Computed values

Q: What does GGA-PBEsol give for a neutral Ru vacancy in Y2Ru3Co (space group R-3m) (24-atom cell)?
A: The spin polarisation near the Fermi level is -20.03 %.

Task: estimate the MACE-MPA-0 (machine-learned potential) result for bcc iron(110) surface (film 16.0 angstroms in thickness).
Answer: specific surface energy 2.33 J/m²
As measured, Fe (Im-3m) has a mean surface energy of 1.95 J/m².

Q: What does GGA-PBE give for Cl substituting for O in ZrO2 (space group P42/nmc) (1 in 16) (remark: doubtful: the run may have ended in a false, metastable or unconverged electronic or spin state)?
A: The total spin moment per cell is 0.001 Bohr magnetons and the largest atomic spin magnetic moment is 0.000 Bohr magnetons.

Q: What does GGA-PBEsol give for β-Si3N4 (space group P63/m)?
A: The calculated band gap E_g is 4.11 eV.
In experiments on Si3N4 (amorphous), the band gap is 5.0 eV (approximate value).

Task: estimate the LDA result for MgFeF4 (space group Cmmm, #65).
Answer: largest atomic spin magnetic moment 3.402 Bohr magnetons

Q: What does GGA-PBEsol give for In2AlAs2Sb (space group P3m1, #156) (remark: doubtful)?
A: The stiffness matrix element C44 is 22.49 GPa, the Poisson's ratio ν_H in the Hill approximation is 0.320, the empirical Vickers hardness estimate is 3.312 GPa, the polycrystalline longitudinal elastic wave velocity v_l is 4.013 km s⁻¹, the shear sound speed (polycrystalline) is 2.063 km s⁻¹ and the Debye characteristic temperature from elastic data is 225.6 K.

Task: estimate the r²SCAN result for ZrTa2C3(001) surface (space group Immm, #71) (film 14.5 angstroms in thickness).
Answer: DOS within ~0.2 eV of E_F 0.288 states/eV per atom

Q: What does GGA-PBEsol give for Bi2SeSI2 (space group Pmc21)?
A: The enthalpy of formation is -0.53 eV atom⁻¹.

Q: What does GGA-PBE give for Zr3C2N (space group Immm)?
A: The average distance d_avg from C to the 6 nearest atoms is 2.335 Å.

Task: estimate the r²SCAN result for substitutional Sr on the Sc site (SrSc) in double perovskite Ba2ScNbO6 (space group Fm-3m, #225) (1 out of 4).
Answer: total spin moment per cell 1 Bohr magnetons and largest atomic spin magnetic moment 0.178 Bohr magnetons

Task: estimate the LDA result for a (100)-oriented surface of ZnSiO3 (zinc metasilicate) (space group C2/m, #12) (film 17.6 angstroms in thickness).
Answer: specific surface energy 2.04 J/m²

Q: What does LDA give for the (100) surface of PtRu2GaAl2 (space group Cmmm) (8.5 Å film) (remark: doubtful: it includes the strain energy of another functional's geometry)?
A: The specific surface energy is 2.50 J/m².